With PBEsol, we obtain for NaCaLaF6 (P3) (-2% biaxial strain in the (0001) plane) a cell volume per atom of 12.8 Å³/atom.
With r2SCAN, we obtain for HfOSe (P4/nmm) a ρ of 10.33 g/cm3, a mean nearest-neighbour (NN) spacing of 2.402 angstrom, a cell parameter a of 3.619 angstrom, a unit-cell parameter c of 6.713 angstrom and a mean Se-site bond distance (CN = 13) of 3.009 angstrom.
With HSE06, we obtain for ZnIn4P4S (R3m) a computed direct gap E_g,dir of 1.374 eV.
Calculations on Fe2SiGe (P4/mmm) with r2SCAN (remark: without LO-TO splitting) yield an ω_max(Γ) of 352 cm⁻¹.